Calculated properties

crystal; symmetry; case; theory; result; experimental value
NbWMn6; P3m1; -; DFT (r2SCAN); "mass per unit volume 8.98 g/cm3; decomposition energy ΔE_d (compound minus competing phases) 74 meV atom⁻¹; cohesive energy of the solid 4.17 eV per atom; DOS at the Fermi level 0.71 per eV per atom"; -
OSi₂Ti₅; Cmcm, no. 63; -; DFT (r2SCAN); "mass per unit volume 4.61 g/cm3; decomposition energy ΔE_d (compound minus competing phases) 67 meV atom⁻¹; cohesive energy of the solid 5.66 eV per atom; DOS at the Fermi level 0.42 per eV per atom"; -
Ba2TiVO6; I41/amd; -; DFT (r2SCAN); average volume per atom 12.6 Å3/atom; -
Fe₃ScSiTi; P6₃mc, no. 186; (101̄3) surface; DFT (r2SCAN); γ_surf 2.28 J/m²; -
ordered GaAs₀.₈P₀.₂; P4̄m2, no. 115; -; r2SCAN+rVV10; magnetic moment per atom 0.00 Bohr magnetons per atom; -
Bi₂CaCr₂; P2₁/m, no. 11; -; DFT (r2SCAN); magnetic moment per atom 0.00 Bohr magnetons per atom; -
NaO₆RuSnSr; P2₁, no. 4; -; hybrid DFT (HSE06); calculated energy band gap 1.77 eV; -
BaIn₂Pt₅; Imm2, no. 44; -; DFT (r2SCAN); magnetic moment per atom 0.00 Bohr magnetons per atom; -
AlMn₂Pt; P6₃/mmc, no. 194; -; DFT (r2SCAN); "maximum magnetic moment on an individual atom 3.94 μB; μ_0M 0.94 T; magnitude of the spin polarisation P at the Fermi energy 13 %; E(lowest non-FM order) − E(FM) -132 meV per magnetic atom"; -
GeO2; I4/m; -; DD-RSH-CAM with spin-orbit coupling; calculated energy band gap 6.93 eV; GeO2 (rutile, P42/mnm): band gap 4.68 eV
NiAs-type BiRh; -; -; linear response in PBEsol, with spin-orbit coupling; λ_ep including spin-orbit effects 0.90; -
AlIn₂N₂; P4₂/mmc, no. 131; -; DFT (r2SCAN); formation enthalpy -0.34 eV per atom; -